{"formula": "Al2O3 (amorphous, 7.2 surface OH per nm²)", "case": "C atom (in C2H2; bonded to H and C, and to O of the surface) of reacted C2H2 (turned into C2H3O (with OH from the slab, on Al)), surface coverage 0.90 nm⁻²", "xc": "PBEsol ΔSCF on r²SCAN+rVV10 geometries", "remark": "not checked against measurements; one small patch, and a learned potential made the glass; the surface is metastable, as it has a lower form; other products may be lower", "C 1s binding energy shift relative to the C atom bonded to H and C in gas-phase C2H2 [eV]": -0.53}
{"formula": "Si(100)-2×1 surface saturated with H–Si–Si–OH dimers, all oriented the same way within a row", "case": "C atom (bonded to 2 H, C and Al; one of 3 alike) of intact adsorbed AlEt3, surface coverage 0.85 nm⁻²", "xc": "r²SCAN ΔSCF on r²SCAN+rVV10 geometries", "remark": "not checked against measurements", "carbon 1s core-electron binding energy shift (ΔCEBE) from C bonded to 2 H, C and Al in an isolated Al(C₂H₅)₃ molecule [eV]": -2.26, "initial-state part of the C 1s shift (relative to C bonded to 2 H, C and Al in gaseous AlEt3) [eV]": -0.80, "final-state (screening) part of the C 1s shift (relative to C bonded to 2 H, C and Al in gaseous AlEt3) [eV]": -1.46}
{"formula": "Ru(0001)-(2×2) with 0.25 ML of O in hcp sites", "case": "C atom (bonded to 3 H and S) of intact adsorbed MeSO3H, surface coverage 0.99 nm⁻²", "xc": "RPBE ΔSCF on r²SCAN+rVV10 geometries", "remark": "not checked against measurements; at best metastable, as a reacted form is lower", "core-level C 1s binding-energy shift (relative to C bonded to 3 H and S in gaseous MeSO3H, after adding the adsorbate-free surface's work function) [eV]": -1.59}
{"formula": "NH2/NH-terminated β-Si3N4(0001) with 6.0 NH2 nm⁻² and 6.0 NH nm⁻²", "case": "C atom (in C13H17HfO; bonded to 3 H and C; one of 2 alike) of the adsorbed product of the step N-H* + Hf(MeCp)2Me(OMe) → N-Hf(MeCp)2(OMe)* + CH4, surface coverage 0.67 nm⁻²", "xc": "PBEsol ΔSCF on r²SCAN+rVV10 geometries", "remark": "not checked against measurements; the product may have lower forms", "core-level C 1s binding-energy shift (relative to C bonded to 3 H and C in gaseous Hf(MeCp)2Me(OMe)) [eV]": -0.75}
{"formula": "nitrided SiO2/4H-SiC (polar faces)", "case": "C atom (bonded to 4 Si at 1.88 to 1.93 Å; 0.7 Å into the 4H-SiC from the interface at the C face (000-1) of 4H-SiC) in a stack", "xc": "r²SCAN ΔSCF on HSE06 geometries", "remark": "atoms' shifts narrowly missed their lab check; one small model of the interface", "ΔEB(C 1s) referenced to the average line position inside the 4H-SiC layer [eV]": 0.66}
{"formula": "SiO2 (amorphous, 4.1 surface OH per nm²)", "case": "C atom (in C12H14Hf; bonded to 3 H and C; one of 2 alike) of the adsorbed product of the step O-H* + O-Hf(MeCp)2(OMe)* → (O)2Hf(MeCp)2* + MeOH (earlier: Hf(MeCp)2Me(OMe) binds at O-H and loses Me as CH4), surface coverage 0.69 nm⁻²", "xc": "HSE06 ΔSCF on r²SCAN+rVV10 geometries", "remark": "not checked against measurements; one small patch, and a learned potential made the glass; the surface is metastable, as it has a lower form; the product may have lower forms", "core-level C 1s binding-energy shift (relative to C bonded to 3 H and C in gaseous Hf(MeCp)2Me(OMe)) [eV]": 0.24}
{"formula": "hydroxylated monoclinic HfO2(-111) surface (2.3 terminal OH/nm², 2.3 bridging OH/nm²)", "case": "C atom (bonded to 3 H and N; one of 3 alike) of intact adsorbed NMe3, surface coverage 0.76 nm⁻²", "xc": "r²SCAN ΔSCF on r²SCAN+rVV10 geometries", "remark": "not checked against measurements", "core-level C 1s binding-energy shift (relative to C bonded to 3 H and N in gaseous NMe3) [eV]": -0.76, "initial-state part of the C 1s shift (relative to C bonded to 3 H and N in gaseous NMe3) [eV]": 0.55, "final-state (screening) part of the C 1s shift (relative to C bonded to 3 H and N in gaseous NMe3) [eV]": -1.31}
{"formula": "clean TiN(100) surface", "case": "C atom (in C2H6N; bonded to 3 H and N; one of 2 alike) of the adsorbed product of the step Hf(NMe2)4 → Hf(NMe2)3* + NMe2*, surface coverage 0.86 nm⁻²", "xc": "r²SCAN ΔSCF on r²SCAN+rVV10 geometries", "remark": "not checked against measurements; the program warned about the relaxation's electronic state; the product may have lower forms; the hole is probably overscreened in this small cell", "C 1s core-level shift relative to C bonded to 3 H and N in gas-phase Hf(NMe2)4 (adsorbate-free surface's work function added) [eV]": -2.07, "final-state (screening) part of the C 1s shift (relative to C bonded to 3 H and N in gaseous Hf(NMe2)4, after adding the adsorbate-free surface's work function) [eV]": -1.96}
{"formula": "Ir(111)-(2×2) with 0.25 ML of O in fcc sites", "case": "C atom (bonded to 3 H and N; C-N 1.36 Å; one of 2 alike) of intact adsorbed HfCp(NMe2)3, surface coverage 0.98 nm⁻²", "xc": "RPBE ΔSCF on r²SCAN+rVV10 geometries", "remark": "not checked against measurements", "ΔBE(C 1s) vs. C bonded to 3 H and N in HfCp(NMe2)3(g) (adsorbate-free surface work function added) [eV]": -0.68}
{"formula": "4H-SiC", "case": "interstitial H complexed with a substitutional Cl impurity at the C site (H_i–Cl_C), 4H polytype, charge +2, on the C site with 4 Si at 1.89 Å, atom: C with 4 Si at 1.83 to 1.90 Å, 3.2 Å from the defect", "xc": "HSE06 ΔSCF on r²SCAN geometries", "remark": "such values missed their lab check", "C 1s binding energy shift with respect to the corresponding site in the pristine bulk [eV]": 1.02, "ΔEB(C 1s) relative to the perfect-crystal C site average [eV]": 0.99}
{"formula": "adsorbate-free W (110) facet", "case": "C atom (in C6H5S; bonded to H and 2 C, and to W of the surface; C-C 1.44 to 1.47 Å, C-surface W 2.20 Å; one of 2 alike) of reacted PhSH (split into C6H5S (on W) and H (on W)), surface coverage 0.88 nm⁻²", "xc": "PBEsol ΔSCF on r²SCAN+rVV10 geometries", "remark": "not checked against measurements; other products may be lower", "core-level C 1s binding-energy shift (relative to C bonded to H and 2 C in gaseous PhSH, 1.39 and 1.39 Å from its heavy neighbours, after adding the adsorbate-free surface's work function) [eV]": -1.44}
{"formula": "Mo(110), with half a layer of O in threefold hollows (2×1)", "case": "C atom (in C4H10Al; bonded to 2 H, C and Al; one of 2 alike) of reacted AlEt3 (split into C4H10Al (on O) and C2H5 (on Mo)), coverage 0.89 per nm²", "xc": "r²SCAN ΔSCF on r²SCAN+rVV10 geometries", "remark": "not checked against measurements; other products may be lower", "core-level C 1s binding-energy shift (relative to C bonded to 2 H, C and Al in gaseous AlEt3, after adding the adsorbate-free surface's work function) [eV]": -1.11, "initial-state part of the C 1s shift (relative to C bonded to 2 H, C and Al in gaseous AlEt3, after adding the adsorbate-free surface's work function) [eV]": 0.69, "final-state (screening) part of the C 1s shift (relative to C bonded to 2 H, C and Al in gaseous AlEt3, after adding the adsorbate-free surface's work function) [eV]": -1.80}